DFT results

Zn on Cu's site in Cu2O (space group Pn-3m) (charge -1) was studied in r²SCAN (remark: such values missed their lab check, which had only other elements), where its defect-induced change in the 2p binding energy of one copper atom 2.5 Å from the center of the defect (initial-state model, relative to the perfect crystal) equals -0.57 eV, its copper 2p initial-state chemical shift in binding energy, referenced to the perfect lattice and averaged over the 2 atoms in the lower-valued of 2 distinct sets lying 2.7 Å from the centre of the defect equals -0.56 eV, its mean Cu 2p BE shift vs. defect-free bulk in the initial-state approximation (2 atoms 2.7 Å from the defect centre, higher-valued of 2 groups at this distance) equals -0.45 eV, its Cu 2p binding-energy shift from the defect-free crystal in the initial-state approximation (average of 2 atoms 3.1 Å from the defect center) equals -0.51 eV, its defect-induced change in the 2p binding energy of one copper atom 3.4 Å from the center of the defect (initial-state model, relative to the perfect crystal) equals -0.55 eV and its Cu 2p binding-energy shift from the defect-free crystal in the initial-state approximation (average of 2 atoms 3.5 Å from the defect center) equals -0.48 eV.